Li2SrOBr2 (Cmc21) / r2SCAN meta-GGA / net magnetization 0.0 μB/atom
MgCdIn (I41/amd) / r2SCAN meta-GGA / E_f -0.1 eV per atom
Li₂AuSb (#216) / r2SCAN meta-GGA / solar absorptance of a flat surface 56 % / plasmonic FOM (−Re ε/Im ε) at 250 nm 0.83 / reflectance at 250 nm 61 % / luminous transmittance in daylight (10 nm film) 32 % / reflectance difference between polarizations at 250 nm 0 points
MgNiZn2 (Fm-3m) / DFT (PBEsol) / net magnetization 0.0 μB/atom
Be₂P₂S₆ (#2) / r2SCAN+rVV10 / theoretical density 2.42 g/cm3 / decomposition energy (negative if stable) 84 meV/atom / cohesive energy 3.87 eV per atom
NaI·2H2O (P-1) / r2SCAN+rVV10 / theoretical density 2.61 g/cm3 / decomposition energy (negative if stable) -6 meV/atom / cohesive energy 3.38 eV per atom [measured: density 2.448 g/cm³ (293.95 K)]
Ac₄Sn₃ (#220) / r2SCAN+rVV10 / mean atomic volume 38 Å3/atom
K(NO₂)(SO₄) (#143) / r2SCAN meta-GGA / theoretical density 2.50 g/cm3 / decomposition energy (negative if stable) 146 meV/atom / cohesive energy 3.84 eV per atom
Li₂BaSrBi₂ (#164) / r2SCAN+rVV10 / computed bandgap energy 0.8 eV
Tl₄SrHgS₄ (#166) / r2SCAN+rVV10 / mean atomic volume 27 Å3/atom
Na₂MgGeO₄ (#7) / r2SCAN meta-GGA / pressure coefficient dν/dP of the highest optical mode at Γ 5.74 cm⁻¹ per GPa / Grüneisen parameter γ of the highest Γ-point mode 0.53 / pressure derivative of the highest Raman-active phonon frequency 5.74 cm⁻¹ per GPa / lowest mode Grüneisen parameter among Γ-point phonons above 50 cm⁻¹ -0.33 / bulk modulus under hydrostatic pressure 73 GPa
La (#225) / a learned potential, quasi-harmonic to first order, on a structure that the potential relaxed and DFT didn't / αc (300 K, MLIP) 4.3 ×10⁻⁶ K⁻¹ [measured: La (P63/mmc): linear thermal expansion coefficient 15 10⁻⁶/K (along c, 293 K)]